{"compound": "gaseous Pt(CO)2(NMe3)", "system": "name: dicarbonyl(trimethylamine)platinum", "method": "r2SCAN-D4//ωB97X-D3(BJ)", "remark": "not checked against measurements", "vertical ionization energy [eV]": 7.87, "adiabatic ionization energy [eV]": 7.24, "adiabatic electron affinity (the anion is in loosely held pieces) [eV]": 0.69, "anion vertical detachment energy (the anion is in loosely held pieces) [eV]": 1.37}
{"compound": "a (001) superlattice of perovskite BaTiO3 and BaZrO3", "system": "2 and 2 cation planes in turn, stress-free, space group Pnc2, pseudocubic axes a ≤ b, single domain at 0 K and fixed strain", "method": "DFT (PBEsol)", "remark": "the same calculation in r2SCAN+rVV10 missed its lab check; the cell is polar, so this may be a frozen ferroelectric's response", "permittivity between fields of ±1 MV/cm (normal to the layers)": 60.2, "polarization induced by 1 MV/cm (normal to the layers) [μC/cm²]": 5.25, "energy density stored at 1 MV/cm (normal to the layers) [J/cm³]": 2.59}
{"compound": "monoclinic zirconium oxide", "system": "substitutional Mn impurity at the Zr site, net magnetization 1 μB (q = +2), 2 μB (q = +1)", "method": "HISS", "remark": "the spin is unsure; may be a broken-symmetry spin state; such values missed their lab check", "relaxation energy (charge +2, from the geometry of charge +1) [eV]": 1.29, "Huang Rhys factor (charge +2, from the geometry of charge +1)": 32, "effective phonon energy (charge +2, along the +2/+1 configuration coordinate) [meV]": 36, "relaxation energy (charge +1, from the geometry of charge +2) [eV]": 1.37, "Huang Rhys factor (charge +1, from the geometry of charge +2)": 31, "effective phonon energy (charge +1, along the +2/+1 configuration coordinate) [meV]": 39}
{"compound": "ferroelectric orthorhombic hafnium dioxide", "system": "substitutional Fe impurity at the Hf site", "method": "r2SCAN with HSE06 band edges", "remark": "less sure for a partly filled d or f shell; a charge may not be stable; the host's gap may be too narrow; this method missed its lab check", "transition level above valence band (+1/0) [eV]": 1.13, "transition level below conduction band (+1/0) [eV]": 4.96, "transition level above valence band (0/-1) [eV]": 1.32, "transition level below conduction band (0/-1) [eV]": 4.77, "transition level above valence band (-2/-3) [eV]": 5.42, "transition level below conduction band (-2/-3) [eV]": 0.66}
{"compound": "a (110) superlattice of perovskite BaTiO3 and BaZrO3", "system": "3 and 1 cation planes in turn, stress-free, space group Pmm2", "method": "r2SCAN+rVV10", "remark": "not checked against measurements", "calculated band gap [eV]": 2.49}
{"compound": "6-layer stack of H-MoTe2 in AbA BcB CaC AbA BcB CaC stacking", "system": "site letters run upward through the stack, cations lowercase and anions uppercase", "method": "optB86b-vdW", "remark": "not checked against measurements; sensitive to the choice of valence shells", "interlayer binding energy (per interface) [meV/Å²]": 24.96}
{"compound": "structurally distorted (100)-oriented cubic TaN with a bare surface", "system": "C atom (bonded to 3 C) of intact adsorbed Pt(MeCp)Me3, coverage 0.65 × 10¹⁴ cm⁻²", "method": "RPBE ΔSCF on r2SCAN+rVV10 geometries", "remark": "not checked against measurements; the thin slab distorts; the surface is metastable, as it has a lower form; partly dissociated, with a bond stretched by over 18%; the slab is probably too thin, so it may be 0.4 eV off", "core-level C 1s binding-energy shift (relative to C bonded to 3 C and Pt in gaseous Pt(MeCp)Me3, after adding the adsorbate-free surface's work function) [eV]": -2.71}
{"compound": "GaP", "space_group": "F-43m", "system": "As on Ga's site at the Ga core of the 30° Shockley partial, Burgers vector 1/6⟨112⟩, line along ⟨110⟩, glide plane (111), core structure: glide set, with its core atoms paired along the line, one defect per 15.4 Å of line", "method": "HSE06 on r2SCAN geometries", "remark": "the same calculation in r2SCAN missed its lab check in Si; includes the potential of a charged line, which depends on the cell", "binding energy to the dislocation (positive if they attract, Fermi level 0.71 eV above the valence band) [eV]": 1.97, "binding energy to the dislocation (positive if they attract, Fermi level 1.96 eV above the valence band) [eV]": 1.26}
{"compound": "bare Rh(111)", "system": "ordered monolayer of the sulfonic acid C6H6O3S (R-SO3H → RSO3* + ½ H2, R = phenyl), 4.02 molecules per nm², 2 per cell", "method": "r2SCAN+rVV10 on rev-vdW-DF2 geometries", "remark": "not checked against measurements", "reaction energy per molecule (from the uncoated surface and the gas, negative if favourable) [eV]": -1.84, "work function of the uncoated surface [eV]": 5.25}
{"compound": "a-InGaO (In:Ga = 1:1)", "system": "Ga atom (bonded to 4 O; 1.94 Å from the defect) at an O vacancy (charge +2; the missing O was bonded to 1 In and 2 Ga; nearest metals Ga at 1.9 Å, Ga at 2.1 Å, In at 2.4 Å, In at 3.4 Å and In at 3.6 Å)", "method": "LAK on r2SCAN geometries", "remark": "such values missed their lab check; a learned potential made the glass", "quadrupole coupling C_Q of ⁷¹Ga [MHz]": 16.1}
{"compound": "Ru(C2H5)Cp(CO)2* → Ru(C2H4)Cp(CO)2* + H* on Ru(10-15) precovered with 8.9 NH per nm²", "system": "slab cell with a surface area of 1.69 nm²", "method": "harmonic transition-state theory on optB88-vdW//rev-vdW-DF2", "remark": "the same calculation in rev-vdW-DF2 missed its lab check on clean surfaces' barriers; may be too fast, as any rise to the separated fragments isn't counted", "log10 of the forward rate constant in s⁻¹ (200 °C)": 4.9, "log10 of the forward rate constant in s⁻¹ (300 °C)": 6.2, "log10 of the forward rate constant in s⁻¹ (400 °C)": 7.1, "log10 of the reaction probability per collision from the gas (300 °C, if the layer doesn't block it)": -0.6}
{"compound": "α-aluminium oxide", "system": "substitutional Y impurity at the Al site paired with an O-site vacancy, μ_tot(q = +2) = 0 μB, μ_tot(q = +1) = 1 μB, q = +2 in a metastable atomic configuration", "method": "HSE06 hybrid DFT", "remark": "such values missed their lab check", "relaxation energy (charge +2, from the geometry of charge +1) [eV]": 1.38, "Huang Rhys factor (charge +2, from the geometry of charge +1)": 21, "effective phonon energy (charge +2, along the +2/+1 configuration coordinate) [meV]": 55, "relaxation energy (charge +1, from the geometry of charge +2) [eV]": 1.38, "Huang Rhys factor (charge +1, from the geometry of charge +2)": 21, "effective phonon energy (charge +1, along the +2/+1 configuration coordinate) [meV]": 56}
{"compound": "SiC", "space_group": "F-43m", "system": "in shear on (001) along [100], other stresses relaxed", "method": "r2SCAN meta-GGA", "remark": "past the peak, where the crystal may have given way", "true shear stress (at 36.8% shear strain) [GPa]": 32.9}
{"compound": "amorphous In-Ga-Zn oxide (In:Ga:Zn = 2:1:3)", "system": "O atom (bonded to 3 In and 1 Zn; 3.49 Å from the defect) at interstitial H (charge +1; as a hydroxyl; nearest metals Ga at 2.2 Å, Zn at 2.4 Å, Zn at 2.6 Å, Ga at 2.9 Å and In at 2.9 Å)", "method": "HSE06 on r2SCAN geometries", "remark": "such values missed their lab check; a learned potential made the glass", "quadrupole coupling C_Q of ¹⁷O [MHz]": 3.85}
{"compound": "MgZnO2 in space group Pmc2₁ with 3.12% Ce substitution on the Mg sublattice, 6.6×10²⁰ cm⁻³", "system": "chemically ordered alloy, periodic neutral impurities, r2SCAN lattice of the undoped host, spin-orbit coupling neglected", "method": "r2SCAN meta-GGA", "remark": "not checked against measurements", "shift of the valence band edge on doping (aligned at the host's cores) [eV]": -0.020, "spectral weight kept by the valence band edge [%]": 95, "share of the valence band edge on Ce [%]": 0.1, "spin splitting of the valence band edge (minority minus majority) [eV]": 0.000, "shift of the conduction band edge on doping (aligned at the host's cores) [eV]": -0.027, "spectral weight kept by the conduction band edge [%]": 96}
{"compound": "zirconium(IV) carbide", "space_group": "#225", "system": "Ni diffusion via vacancies, replacing zirconium, with a zirconium-site vacancy as its partner", "method": "HSE06 on r2SCAN geometries", "remark": "not checked against measurements; a lower path may be missing; a hybrid on so coarse a k-mesh is unreliable in a metal; activation energies built on it missed their lab check", "migration barrier (in all three dimensions) [eV]": 5.54}